DFT results

Crystal & Symmetry & System & Theory & Remark & Result \\
\hline
α-quartz SiO2 & P3221 & interstitial Au, net spin 1 μB at charge 0 and 0 μB at charge -1, in a metastable form at charge -1 & DD-r2SCAN + one-dimensional multiphonon theory with HSE06 coupling & one charge is never the lowest (negative U); such values missed their lab check badly, and real capture can be far faster & direct multiphonon capture cross-section at 300 K (electron capture at charge 0) 3.1e-21 cm² \\
wurtzite GaN & P63mc & Tc on Ga's site, net spin 1 μB at charge +1 and 0 μB at charge 0 & DD-r2SCAN + one-dimensional multiphonon theory with HSE06 coupling & other routes probably dominate; depends on where the coupling is taken; such values missed their lab check badly, and real capture can be far faster & direct multiphonon capture cross-section at 300 K (electron capture at charge +1) 3.9e-18 cm² \\
zinc blende GeSi & #216 & complex formed by Sb on the Si site and interstitial H (Sb_Si–H_i), an ordered alloy, net spin 0 μB at charge +2 and 1 μB at charge +1, in a metastable form at charge +1 & HSE06 + one-dimensional multiphonon theory & one charge is never the lowest (negative U); the pair isn't bound at some charges; from an extrapolated curve; other routes probably dominate; such values missed their lab check badly, and real capture can be far faster & direct multiphonon capture cross-section at 300 K (electron capture at charge +2) 2e-20 cm²; direct multiphonon capture cross-section at 150 K (electron capture at charge +2) 6.2e-23 cm²; direct multiphonon capture cross-section at 450 K (electron capture at charge +2) 8.7e-19 cm²; direct multiphonon capture coefficient at 300 K (electron capture at charge +2) 4e-13 cm³/s; activation energy of the capture cross-section near 300 K (electron capture at charge +2) 0.24 eV \\
GaInO4Zn & #10 & N on the O site (NO), with its cations ordered, on the O site with 2 Ga + 2 Zn neighbours at a mean 1.99 Å, net spin 2 μB at charge +1 and 1 μB at charge 0, in a metastable form at charge 0 & HISS + one-dimensional multiphonon theory with HSE06 coupling & one charge is never the lowest (negative U); such values missed their lab check badly, and real capture can be far faster & direct multiphonon capture cross-section at 300 K (hole capture at charge 0) 1.8e-15 cm² \\